Calculated properties

According to DFT-r2SCAN, vacancy-assisted Cu migration in niobium trialuminide in #139 (Al-substitutional, in a pair with V_Al, rich limits at Δμ_i = 0 or zero vacancy formation energy, whichever is reached first, without other compounds) (remark: this method missed its lab check; diffusion in real samples may be far faster) has a diffusion activation energy at the equilibrium vacancy concentration under Nb-rich conditions of 3.50 eV and a diffusion activation energy at the equilibrium vacancy concentration under Al-rich conditions of 4.14 eV. According to PBEsol on r²SCAN geometries, La migration by the vacancy mechanism in Ru2Al3 in I4/mmm (on Al's site, paired with a vacancy of Al, rich limits set by the pure elements or spontaneous vacancies, ignoring other compounds) (remark: the same calculation in r2SCAN missed its lab check; diffusion in real samples may be far faster) has a diffusion activation energy at the equilibrium vacancy concentration under Ru-rich conditions of 2.97 eV and a diffusion activation energy at the equilibrium vacancy concentration under Al-rich conditions of 4.08 eV. At the optB86b-vdW on r²SCAN geometries level, Y migration by the vacancy mechanism in W2C in P-31m (on W's site, paired with a vacancy of W, rich limits set by the pure elements or spontaneous vacancies, ignoring other compounds) (remark: the same calculation in r2SCAN missed its lab check; diffusion in real samples may be far faster) shows a diffusion activation energy at the equilibrium vacancy concentration under W-rich conditions of 4.58 eV and a diffusion activation energy at the equilibrium vacancy concentration under C-rich conditions of 4.50 eV. At the DFT-r2SCAN level, vacancy-assisted Zr migration in moly disilicide in #139 (Mo-substitutional, in a pair with V_Mo, rich limits at Δμ_i = 0 or zero vacancy formation energy, whichever is reached first, without other compounds) (remark: this method missed its lab check; may not be converged with the cell's size; an upper bound; diffusion in real samples may be far faster) shows a diffusion activation energy at the equilibrium vacancy concentration under Mo-rich conditions of 10.02 eV and a diffusion activation energy at the equilibrium vacancy concentration under Si-rich conditions of 8.61 eV.